Simulation summary

Ir3Si4(100) on Ir2Si(001) was studied in r2SCAN+rVV10, where its interface separation energy equals 3.97 J m⁻², its d_min (film–substrate) equals 2.30 Å and its ΔΦ (Ir3Si4 relative to Ir2Si) equals -0.51 eV. Within r2SCAN+rVV10, Co(0001)/lithiophosphate-structured Li3PO4(010) (remark: this method failed a lab check: a work of adhesion's change between two substrates) is found to have a work of interfacial separation per unit area of 0.70 J m⁻², an adhesion energy Wad (capped at twice the metal's surface energy) of 0.70 J m⁻² and a contact angle θ of 137 degrees. Within r2SCAN+rVV10, Ag2GeS3(100) on AlP(110) is found to have an interface separation energy of 0.71 J m⁻², a d_min (film–substrate) of 2.11 Å and an interface dipole barrier of -0.14 eV. V2AlC(0001) on Sb2AsS2(20-1) was studied in r2SCAN+rVV10 (remark: this method failed a lab check: work of separation), where its interface separation energy equals 3.09 J m⁻². hexagonal La(0001) on HgCdTe2(112) [zincblende (110)] was studied in r2SCAN+rVV10 (remark: this method failed a lab check: work of separation), where its interface separation energy equals 1.81 J m⁻². AgInS2(110) on CuGaSe2(110) was studied in r2SCAN+rVV10, where its interface separation work (W_sep) equals 1.17 J m⁻², its closest approach of atoms across the junction equals 2.26 Å and its interface dipole potential step equals 0.13 eV. cubic ZnS(110) on ZnGeP2(110) was studied in r2SCAN+rVV10, where its interface separation work (W_sep) equals 1.56 J m⁻², its closest approach of atoms across the junction equals 2.30 Å and its interface dipole potential step equals -0.16 eV. Cu(111)/M′-fergusonite-structured YTaO4(010) was studied in r2SCAN+rVV10 (remark: this method failed a lab check: a work of adhesion's change between two substrates), where its work of interfacial separation per unit area equals 0.68 J m⁻², its adhesion energy Wad (capped at twice the metal's surface energy) equals 0.68 J m⁻² and its contact angle θ equals 129 degrees. Ga2AsP(100) [zincblende (110)] on Ba3P14(010) was studied in r2SCAN+rVV10, where its interface separation energy equals 0.60 J m⁻², its d_min (film–substrate) equals 2.20 Å and its interface dipole barrier equals 0.92 eV. VB(010) on CaMg2Sb2(10-11) was studied in r2SCAN+rVV10 (remark: this method failed a lab check: work of separation), where its interface separation energy equals 2.05 J m⁻². P63mc GaN(10-10) on I41/amd SrCu2O2(100) was studied in r2SCAN+rVV10, where its interface separation energy equals 1.49 J m⁻², its d_min (film–substrate) equals 1.85 Å and its interface dipole barrier equals 1.25 eV. Within r2SCAN+rVV10, Pbam PbZrO3(001) on F-43m ZnTe(100) is found to have an interface separation energy of 1.01 J m⁻², a d_min (film–substrate) of 1.91 Å and an interface dipole barrier of -1.00 eV. Within r2SCAN+rVV10, 4H SiC(11-20) on Pca21 ZrO2(100) is found to have an interface separation energy of 3.84 J m⁻², a d_min (film–substrate) of 1.67 Å and an interface dipole barrier of 0.84 eV. SiGe(110) on KNiF3(110) was studied in r2SCAN+rVV10, where its interface separation energy equals 1.29 J m⁻², its d_min (film–substrate) equals 1.73 Å and its interface dipole barrier equals 0.51 eV. Within r2SCAN+rVV10, TiAl3(112) on TiAl(101) is found to have an interface separation energy of 3.77 J m⁻², a d_min (film–substrate) of 2.72 Å and a ΔΦ (TiAl3 relative to TiAl) of -0.18 eV. P63/mmc Tl(0001) on Pm-3m TmAu(110) was studied in r2SCAN+rVV10, where its interface separation energy equals 1.49 J m⁻², its d_min (film–substrate) equals 2.97 Å and its ΔΦ (Tl relative to TmAu) equals 0.04 eV.